crystal & space group & case & theory & remark & electron effective mass m* [m_0] \\
\hline
ceria (CeO$_2$) & #225 & +2% axial strain along [111] at fixed cross-section & LAK & doubtful & 3.78 \\